Crystal & Space group & System & Theory & Remark & Result \\
\hline
NiAl & Pm-3m & free-standing 1.29 nm diameter [100] nanowire, 32 atoms per repeat, as Al16Ni16 & RPBE on rescaled r2SCAN geometries & - & density of states at the Fermi level 0.522 states/(eV atom) \\
hydrolysis of the Sc–O bond in the Sc2O3 cluster model Sc(OH)2(H2O)-OSc(OH)2(H2O) by H2O in aqueous solution & - & 3 further explicit waters, in pure water, hydrolysis & LC-ωPBE-D3(BJ)/SMD//B3LYP-D4 & this method missed its lab check; the metal has fewer neighbors than in many solids, so may react far more easily than its film; the metal may hold too few waters; ωB97M-V's barriers on metals are below measured ones; forms with a further bridge, which can be much lower, were left out & activation free energy at 25 °C (largest rise from the reactants or any earlier minimum) 41.0 kJ mol⁻¹; log₁₀(k_TST/s⁻¹) per bond (pure H₂O, 25 °C) 5.6 \\